DFT results

We ran DFT (PBEsol) on Cs2CdPbBr6 (Fm-3m, no. 225) and found that its stiffness matrix element C44 is 6.19 GPa, its ν (Hill average) is 0.331, its polycrystalline P-wave velocity is 2.814 km s⁻¹, its transverse acoustic velocity v_T in polycrystalline form is 1.416 km s⁻¹ and its Debye characteristic temperature from elastic data is 142.4 K.
When Mg6As3Bi (R-3m, no. 166) is calculated with PET-OMat-S (machine-learned potential), the stiffness matrix element C44 is 19.27 GPa.
When fcc copper is calculated with optB86b-vdW, the stiffness matrix element C44 is 83.31 GPa, the ν (Hill average) is 0.341, the polycrystalline P-wave velocity is 4.952 km s⁻¹, the transverse acoustic velocity v_T in polycrystalline form is 2.432 km s⁻¹ and the Debye characteristic temperature from elastic data is 358.7 K. In experiments on it, the C44 is 75.3 GPa (cubic, single crystal, 298 K, adiabatic), the Poisson's ratio is 0.36 (298 K), the longitudinal speed of sound is 5.01 km/s (approximate), the transverse speed of sound is 2325 m/s (fcc) and the Debye temperature is 315 K (fcc, mean value).
When Al4Sb3As (P-43m, no. 215) is calculated with DFT (PBE), the stiffness matrix element C44 is 38.95 GPa, the ν (Hill average) is 0.256, the empirical-model Hv is 4.660 GPa, the polycrystalline P-wave velocity is 4.854 km s⁻¹, the transverse acoustic velocity v_T in polycrystalline form is 2.780 km s⁻¹ and the Debye characteristic temperature from elastic data is 301.1 K.